## MnCo3B2 (Fmm2), neutral Co-on-B antisite, 36-atom cell, from the pure elements
HSE results
remark: doubtful: it includes the strain energy of another functional's geometry
formation energy: 3.24 eV

## TaNb6MoC4 (P3m1), neutral Nb-on-Mo antisite, 48-atom cell, from the pure elements
SOGGA results
remark: doubtful: it includes the strain energy of another functional's geometry
formation energy: -0.58 eV

## In6Au7Sb2 (P-3m1), neutral interstitial O atom, 45-atom supercell, referenced to the pure elements
BEEF-vdW results
remark: doubtful: it includes the strain energy of another functional's geometry
formation energy: -1.27 eV

## Ga6NP5 (P3m1), neutral vacancy on the P sublattice (site 5 of 5), 48-atom supercell, referenced to the pure elements
PBEsol+D3(BJ) results
remark: doubtful: it includes the strain energy of another functional's geometry
formation energy: 3.09 eV

## CuRh9Mn2 (P4/mmm), neutral Cu antisite on the Mn site, 48-atom supercell, referenced to the pure elements
GGA-PBEsol results
formation energy: 0.86 eV

## ZnPd6Mo (P4/mmm), neutral Zn antisite on the Mo site, 32-atom supercell, referenced to the pure elements
HSE results
remark: doubtful: it includes the strain energy of another functional's geometry
formation energy: -1.60 eV

## PtRh (P4/nmm), neutral vacancy on the Rh sublattice, 32-atom supercell, Rh-rich conditions
r²SCAN results
formation energy: 1.21 eV

## Sn2TiZr2Se10 (P3m1), neutral vacancy on the Sn sublattice (site 2 of 2), 45-atom supercell, referenced to the pure elements
rVV10 results
formation energy: 2.17 eV

## ZrTi2N3 (I4/mmm), neutral Zr vacancy, 30-atom cell, from the pure elements
r²SCAN results
formation energy: 3.08 eV

## K2S2O5 (P21/m), neutral vacancy on the K sublattice (site 2 of 2), 36-atom supercell, referenced to the pure elements
r2SCAN+D4 results
remark: doubtful: it includes the strain energy of another functional's geometry
formation energy: 4.54 eV

## AlGaTeSe (P3m1), neutral interstitial Li atom, 48-atom supercell, referenced to the pure elements
r2SCAN+D3(BJ)-ATM results
formation energy: -0.08 eV

## ScIr2Ga4 (R-3m), neutral Ir-on-Ga antisite (10-fold site), 49-atom cell, from the pure elements
r²SCAN results
remark: doubtful
formation energy: 0.88 eV

## In5N2P2Sb (I-4m2), neutral vacancy on the In sublattice (next to 4 P), 30-atom supercell, referenced to the pure elements
LDA results
remark: doubtful: it includes the strain energy of another functional's geometry
formation energy: 3.02 eV

## VNb4TaC3 (P3m1), neutral native Ta interstitial, 36-atom supercell, referenced to the pure elements
GGA-PBEsol results
remark: doubtful: a label or description may not fit the structure that was computed
formation energy: 7.32 eV

## SrMgGaGe2 (I-4m2), neutral Mg-on-Ga antisite, 25-atom cell, from the pure elements
HSE results
remark: doubtful: it includes the strain energy of another functional's geometry
formation energy: -0.21 eV

## AlZn3Ag12 (P4/mmm), neutral vacancy on the Zn sublattice (site 2 of 2), 32-atom supercell, referenced to the pure elements
GGA-PBEsol results
formation energy: 0.91 eV

## Cu2Ag (I4/mmm), neutral vacancy on the Cu sublattice, 27-atom supercell, Cu-rich conditions
GGA-PBEsol results
formation energy: 0.89 eV

## Pb5ZnS5Te (P1), neutral H interstitial, 24-atom cell, from the pure elements
GGA-PBEsol results
formation energy: 0.72 eV

## Zn10AuPt4 (C2/m), neutral native Zn interstitial, 45-atom supercell, referenced to the pure elements
PET-OMAD-S (machine-learned potential) results
formation energy: -1.05 eV

## Al6InYN8 (Pm), neutral vacancy on the N sublattice (site 2 of 8), 32-atom supercell, referenced to the pure elements
HSE results
remark: doubtful: it includes the strain energy of another functional's geometry
formation energy: 5.62 eV

## SnZn3CdO6 (R3m), neutral Cd antisite on the Zn site (site 3 of 3), 33-atom supercell, referenced to the pure elements
AM05 results
remark: doubtful: it includes the strain energy of another functional's geometry
formation energy: 0.54 eV

## TiIrCuAl6 (P4mm), neutral Ti-on-Ir antisite, 36-atom cell, from the pure elements
BLYP results
remark: doubtful: it includes the strain energy of another functional's geometry
formation energy: 3.21 eV

## GaRuSc (P-62m), neutral Ru antisite on the Ga site (next to 3 Ru and 6 Sc), 27-atom supercell, referenced to the pure elements
GGA-PBEsol results
formation energy: 1.61 eV

## MoW4NbC6 (P-6m2), neutral vacancy on the W sublattice (site 2 of 2), 48-atom supercell, referenced to the pure elements
HSE results
remark: doubtful: it includes the strain energy of another functional's geometry
formation energy: 6.64 eV

## BiIn4Ag15 (P4/mmm), neutral vacancy on the Ag sublattice (site 3 of 6), 40-atom supercell, referenced to the pure elements
r²SCAN results
formation energy: 0.60 eV

## KAgRuF6 (P312), neutral H interstitial, 27-atom cell, from the pure elements
SOGGA results
remark: doubtful: it includes the strain energy of another functional's geometry
formation energy: -0.21 eV

## Si4C (C2), neutral C vacancy, 40-atom cell, Si-rich
LDA results
remark: doubtful: it includes the strain energy of another functional's geometry
formation energy: 2.24 eV

## Ru6NbTa (I4/mmm), neutral vacancy on the Ta sublattice, 32-atom supercell, referenced to the pure elements
r²SCAN results
formation energy: 4.53 eV

## Cu2ZnGeS2Se2 (Fmm2), neutral Cu-on-S antisite, 40-atom cell, from the pure elements
r²SCAN results
formation energy: 3.24 eV

## AlAg5 (P4/mmm), neutral Ag antisite on the Al site, 24-atom supercell, Ag-rich conditions
SG4 results
formation energy: -0.07 eV

## Hf4CuS8 (I-4m2), neutral Hf vacancy, 26-atom cell, from the pure elements
SevenNet-l3i5 (machine-learned potential) results
formation energy: 5.68 eV

## Ba2CN2BrI (Cm), neutral C antisite on the Br site, 28-atom supercell, referenced to the pure elements
GGA-PBEsol results
remark: doubtful: it relaxed to a cell whose proportions differ from the given one's by over 8%
formation energy: 8.33 eV